ordered In0.5Ga0.5As0.75Sb0.25 in Pmm2, Ge_{Ga} defect (next to 4 As), substitution level 1/8 by hybrid DFT (HSE06) (remark: doubtful) → substitution energy 1.58 eV
AlBN2 in P3m1, Si_{B} defect, substitution level 1/9 by DFT (PBEsol) → substitution energy 1.12 eV
Fr2ThAt6 in Fm-3m, Se_{At} defect, substitution level 1/24 by DFT (PBEsol) → substitution energy 1.61 eV
NbMoRuC in P-6m2, Ta substituting for Nb, 1 in 8 by PET-MAD-S 1.6 (machine-learned potential) → substitution energy -0.22 eV
ZnTiNb2O8 in P2, Al_{Zn} defect, substitution level 1/4 by hybrid DFT (HSE06) (remark: doubtful: it includes the strain energy of another functional's geometry) → substitution energy -2.40 eV
NbAu2 in P6/mmm, In_{Au} defect, substitution level 1/18 by AM05 (remark: doubtful: it includes the strain energy of another functional's geometry) → substitution energy 0.75 eV
Co2AlSi2 in P-3m1, Sn_{Si} defect, substitution level 1/18 by DFT (r2SCAN) → substitution energy 1.64 eV
La3Pt4 in R-3, Lu substituting for La, 1 in 12 by PET-MAD-S 1.6 (machine-learned potential) → substitution energy -0.04 eV
Y2Au3Ga4Al in C222, Zn substituting for Ga (site 3 of 3), 1 in 12 by SevenNet-0 (machine-learned potential) → substitution energy 0.11 eV
Ti3Se4 in P63/m, C_{Se} defect (6-fold site), substitution level 1/16 by DFT (r2SCAN) → substitution energy 2.17 eV
ordered Ga0.5Al0.5As0.75Sb0.25 in Cm, Te_{Sb} defect (site 2 of 2), substitution level 1/6 by optB86b-vdW (remark: doubtful: it includes the strain energy of another functional's geometry) → substitution energy 0.23 eV
MoSTe, Sb substituting for Mo (8-fold site) in a sheet, 1 in 12 by DFT (PBEsol) → substitution energy 4.56 eV